DFT results

Task: estimate the WC result for MgCd2Sb2 [No. 164].
Answer: density of states within about 0.2 eV of the Fermi level 0.213 states/eV per atom

Task: estimate the r²SCAN result for NbTi3C2Si2 [No. 25].
Answer: density of states within about 0.2 eV of the Fermi level 0.610 states/eV per atom

Task: estimate the WC result for Pt2AgAu [P2/m] (+1% biaxial strain in the (001) plane).
Answer: density of states within about 0.2 eV of the Fermi level 0.540 states/eV per atom and mean Fermi velocity 5.738 10⁵ m/s

Q: What does GGA-PBEsol give for TaNb2Al [No. 123]?
A: The density of states within about 0.2 eV of the Fermi level is 0.620 states/eV per atom, the shear modulus (Hill average) is 72.08 GPa, the Young's modulus (Hill average) is 190.1 GPa, the elastic constant C11 is 255.1 GPa, the elastic constant C12 is 148.5 GPa and the elastic constant C13 is 124.7 GPa.